| compound | case | theory | remark | Al 2p core-electron binding energy (CEBE) from the Fermi level, with one-line calibration to experiment [eV] |
|---|---|---|---|---|
| amorphous Al2O3 film between (110)-oriented molybdenum electrodes | Al atom (bonded to 4 O at 1.75 to 1.82 Å; 3.1 Å into the amorphous Al2O3 from the electrode's outer plane) in a stack | r2SCAN ΔSCF | atoms' shifts narrowly missed their lab check; one small model of the interface; the stack has a lower, rebuilt form; the oxide's binding energies are probably too high | 75.32 |